{"compound": "ZrGeO4", "space_group": "I-4m2", "method": "PBEsol+U", "electron effective mass [electron masses]": 0.62}
{"compound": "GeBi₄Te₇", "space_group": "P-3m1, no. 164", "system": "pressurized to 2 GPa", "method": "rev-vdW-DF2", "electron effective mass [electron masses]": 0.10, "experiment": "GeBi4Te7 (P-3m1): electron mass 0.27 m_e (conductivity mass, strongly degenerate n-type, reflectivity)"}
{"compound": "GeSi11", "space_group": "Pmm2", "method": "DFT-PBEsol", "remark": "doubtful", "electron effective mass [electron masses]": 0.26}
{"compound": "LiAgCl₂", "space_group": "P4/mmm, no. 123", "method": "DFT-PBEsol", "electron effective mass [electron masses]": 0.29}
{"compound": "W₂Mo₂Se₇Te", "space_group": "P3m1, no. 156", "method": "GFN1-xTB (tight binding)", "electron effective mass [electron masses]": 0.84}
{"compound": "MoWTe4", "space_group": "P-6m2", "method": "DFT (LDA)", "electron effective mass [electron masses]": 0.41}
{"compound": "hexagonal boron nitride", "system": "uniaxial strain ∥ [0001]: +3%", "method": "rev-vdW-DF2", "electron effective mass [electron masses]": 0.57}
{"compound": "CuBr", "system": "sheet, on the lattice of CuI", "method": "LDA (VWN)", "electron effective mass [electron masses]": 0.42}
{"compound": "SrMgSe2", "space_group": "R-3m", "method": "DFT (LDA)", "remark": "doubtful", "electron effective mass [electron masses]": 0.16}
{"compound": "Y₃Sc₂InN₆", "space_group": "Cm, no. 8", "system": "shear strain of +4.5% between the [100] and [010] directions", "method": "RPBE", "remark": "doubtful", "electron effective mass [electron masses]": 0.34}
{"compound": "delafossite AgTaN₂", "space_group": "R-3m, no. 166", "method": "mBJ", "electron effective mass [electron masses]": 0.46}
{"compound": "CSi₂O₆", "space_group": "C222, no. 21", "method": "RPBE", "electron effective mass [electron masses]": 0.63}
{"compound": "SrAl₂SnO₆", "space_group": "R32, no. 155", "method": "AM05", "electron effective mass [electron masses]": 0.24}
{"compound": "Mg₂SnSiO₆", "space_group": "Cm, no. 8", "method": "DFT-r2SCAN", "electron effective mass [electron masses]": 0.45}
{"compound": "InAlN2", "space_group": "P3m1", "method": "DFT-PBEsol", "electron effective mass [electron masses]": 0.14}
{"compound": "tetragonal calcium titanium oxide perovskite", "system": "uniaxial strain ∥ [110]: -1%", "method": "GLLB-SC", "remark": "doubtful", "electron effective mass [electron masses]": 0.98}
{"compound": "GeSi₅N₈", "space_group": "I-4, no. 82", "system": "(110)-plane biaxial strain: +1%", "method": "GLLB-SC", "electron effective mass [electron masses]": 0.55}
{"compound": "Hg₂Mg₃S₄Se", "space_group": "R3m, no. 160", "method": "DFT-PBEsol", "remark": "doubtful: the gap is so narrow that the bands may be inverted", "electron effective mass [electron masses]": 0.07}
{"compound": "WMo₃S₆Se₂", "space_group": "Cm, no. 8", "system": "pressurized to 6 GPa", "method": "PBE+D3(BJ)", "remark": "doubtful", "electron effective mass [electron masses]": 0.48}
{"compound": "Sn₃Si₂GeO₁₂", "space_group": "P1, no. 1", "method": "DFT-PBE", "electron effective mass [electron masses]": 0.48}
{"compound": "WMoS₂Se₂", "space_group": "P3m1, no. 156", "system": "(0001)-plane biaxial strain: -0.5%", "method": "GLLB-SC", "electron effective mass [electron masses]": 0.51}
{"compound": "Pb₃HfSn₂O₉", "space_group": "P4/mmm, no. 123", "method": "DFT-PBEsol", "electron effective mass [electron masses]": 0.34}
{"compound": "In₂GaAlN₄", "space_group": "P3m1, no. 156", "system": "(0001)-plane biaxial strain: +0.5%", "method": "DFT (LDA)", "electron effective mass [electron masses]": 0.10}
{"compound": "Mg₄CuGaO₆", "space_group": "P2/m, no. 10", "method": "DFT-PBEsol", "electron effective mass [electron masses]": 0.58}
{"compound": "LiBiI₄", "space_group": "Imma, no. 74", "system": "(001)-plane biaxial strain: -0.5%", "method": "PBE+D3(BJ)", "electron effective mass [electron masses]": 0.37}
{"compound": "Bi₂TiWO₈", "space_group": "C2, no. 5", "system": "ε = +2.4% along [010], all other strain components zero", "method": "DFT-PBE", "electron effective mass [electron masses]": 0.88}
{"compound": "NaLiMg₂F₆", "space_group": "Amm2, no. 38", "method": "optB88-vdW", "electron effective mass [electron masses]": 0.57}
{"compound": "Sc₄Al₃N₇", "space_group": "Immm, no. 71", "method": "DFT-PBE", "remark": "doubtful", "electron effective mass [electron masses]": 0.40}
{"compound": "CaH₂O₂", "system": "freestanding sheet", "method": "DFT-PBEsol", "electron effective mass [electron masses]": 0.74}
{"compound": "PbHgSe2", "system": "sheet", "method": "DFT-r2SCAN", "electron effective mass [electron masses]": 0.07}
{"compound": "ZrWO5", "space_group": "Pm", "method": "DFT (LDA)", "remark": "doubtful", "electron effective mass [electron masses]": 0.74}
{"compound": "glaserite-type K₃NaSe₂O₈", "space_group": "P-3m1, no. 164", "system": "uniaxial strain ∥ [1-100]: +1.5%", "method": "DFT-PBEsol", "electron effective mass [electron masses]": 0.55}